We ran PET-MAD-S 1.6 (machine-learned potential) on InGa4AlAs2N4 in No. 1 and found that its E_f is -0.5 eV atom⁻¹.